TaCu in R$\bar{3}$m, rhombohedral, neutral antisite copper on the tantalum sublattice ($\mathrm{Cu_{Ta}}$), 32-atom cell, Cu-rich | GGA-PBE | formation energy: 0.43 eV
ordered WGe$_{0.75}$Si$_{1.25}$ in Cm, monoclinic, neutral hydrogen interstitial defect ($\mathrm{H_{i}}$), 36-atom cell, from the pure elements | GGA-PBEsol | formation energy: 1.14 eV
rock-salt PbSe in Fm-3m, neutral Se vacancy, 32-atom cell, Se-rich | r²SCAN | formation energy: 2.57 eV
Sn$_3$PbO$_4$, neutral tin-site vacancy ($\mathrm{V_{Sn}}$) (site 1 of 2) in a sheet, 32-atom cell, from the pure elements | r2SCAN+rVV10 (remark: doubtful: it includes the strain energy of another functional's geometry) | formation energy: 3.16 eV
Ga$_2$AlPSb$_2$ in P3m1, trigonal, neutral antimony-site vacancy ($\mathrm{V_{Sb}}$) (next to 3 Al and 1 Ga), 24-atom cell, from the pure elements | PET-OMat-S (machine-learned potential) | formation energy: 2.70 eV
Ba2MgReO6 in Fm-3m, neutral O vacancy, 30-atom cell, from the pure elements | MACE-MPA-0 (machine-learned potential) | formation energy: 4.97 eV
TiIr$_3$O$_8$ in P2/m, monoclinic, neutral iridium-site vacancy ($\mathrm{V_{Ir}}$) (site 1 of 2), 24-atom cell, from the pure elements | MACE-MPA-0 (machine-learned potential) | formation energy: 2.32 eV
β-disodium disulfide, neutral native sulfur interstitial ($\mathrm{S_{i}}$), under +1% of biaxial strain in the (0001) plane, 32-atom cell, Na-rich | MACE-MPA-0 (machine-learned potential) | formation energy: 2.44 eV
CsRb3H4 in Pm-3m, neutral Cs interstitial, 32-atom cell, from the pure elements | PBE+D3(BJ) (remark: doubtful: it includes the strain energy of another functional's geometry) | formation energy: 2.24 eV
ordered Sn$_{0.2}$Si$_{0.3}$Ge$_{0.5}$ in Cm, monoclinic, neutral silicon-site vacancy ($\mathrm{V_{Si}}$) (site 1 of 2), 30-atom cell, from the pure elements | r2SCAN+rVV10 (remark: doubtful) | formation energy: 2.44 eV
ordered Si$_{2.5}$Ge$_{0.5}$C$_2$ in I$\bar{4}$, tetragonal, neutral antisite germanium on the silicon sublattice ($\mathrm{Ge_{Si}}$) (4-fold site), 40-atom cell, from the pure elements | GGA-PBEsol (remark: doubtful: it includes the strain energy of another functional's geometry) | formation energy: 1.07 eV
MgGa3 in P63/mmc, neutral Mg-on-Ga antisite, 24-atom cell, Mg-rich | GGA-PBEsol (remark: doubtful) | formation energy: -0.26 eV
Ga$_5$Al$_2$Sb$_7$ in Imm2, orthorhombic, neutral antimony-site vacancy ($\mathrm{V_{Sb}}$) (site 4 of 4), 28-atom cell, from the pure elements | AM05 (remark: doubtful: it includes the strain energy of another functional's geometry) | formation energy: 2.65 eV
NbTi$_3$C$_4$ in R$\bar{3}$m, rhombohedral, neutral carbon-site vacancy ($\mathrm{V_{C}}$) (next to 6 Ti), 32-atom cell, from the pure elements | MACE-MPA-0 (machine-learned potential) | formation energy: 0.68 eV
SnSi$_5$C$_6$ in P3m1, trigonal, neutral tin-site vacancy ($\mathrm{V_{Sn}}$), 48-atom cell, from the pure elements | GGA-PBEsol | formation energy: 4.01 eV
ordered Si$_{0.5}$Ge$_{0.375}$Sn$_{0.125}$ in Pmm2, orthorhombic, neutral germanium-site vacancy ($\mathrm{V_{Ge}}$) (next to 2 Ge and 2 Sn), 32-atom cell, from the pure elements | PW91 (remark: doubtful) | formation energy: 1.46 eV
A15 Mo3Si in Pm-3n, neutral Mo vacancy, 32-atom cell, Si-rich | LDA | formation energy: 1.96 eV
Hf$_2$ZrSn$_3$N$_8$ in P1, triclinic, neutral nitrogen-site vacancy ($\mathrm{V_{N}}$) (site 5 of 8), 28-atom cell, from the pure elements | MACE-MPA-0 (machine-learned potential) | formation energy: 1.07 eV
Ag3In in Cmmm, neutral Ag interstitial, under +0.5% of biaxial strain in the (110) plane, 32-atom cell, In-rich | r²SCAN (remark: doubtful: it includes the strain energy of another functional's geometry) | formation energy: 2.80 eV
Ge$_5$Si$_9$ in R3m, rhombohedral, neutral silicon-site vacancy ($\mathrm{V_{Si}}$) (site 5 of 9), 42-atom cell, Si-rich | GGA-PBE (remark: doubtful: it includes the strain energy of another functional's geometry) | formation energy: 2.33 eV
HfGe$_2$Si$_3$N$_8$ in C2, monoclinic, neutral germanium-site vacancy ($\mathrm{V_{Ge}}$), 28-atom cell, from the pure elements | LDA (remark: doubtful: it includes the strain energy of another functional's geometry) | formation energy: 5.50 eV
ordered Ta$_{0.5}$Nb$_{0.5}$Co$_2$ in F$\bar{4}$3m, cubic, neutral antisite tantalum on the cobalt sublattice ($\mathrm{Ta_{Co}}$), 24-atom cell, from the pure elements | GGA-PBE | formation energy: 0.62 eV
lanthanum diantimonide (LaSb$_2$) in Cmce, orthorhombic, neutral lanthanum-site vacancy ($\mathrm{V_{La}}$), 24-atom cell, Sb-rich | GGA-PBE (remark: doubtful) | formation energy: 1.07 eV
In2PAs in Pm, neutral As vacancy (site 3 of 3), 24-atom cell, from the pure elements | PBE+D3(BJ) (remark: doubtful: it includes the strain energy of another functional's geometry) | formation energy: 2.17 eV